DFT results

PBE0-D3(BJ)/SMD//B3LYP-D4 run on aqueous cleavage of the Si-Si bond of SiH2(OH)-SiH2PH2 (a cluster model of phosphorus-doped silicon) by OH⁻, 3 further explicit waters, etchant at 1 mol/L, associative path (remark: this method missed its lab check; the change with temperature is unreliable) finished: base-10 logarithm of the per-bond Eyring rate in s⁻¹ at 80 °C and an etchant concentration of 1 mol L⁻¹ = 4.0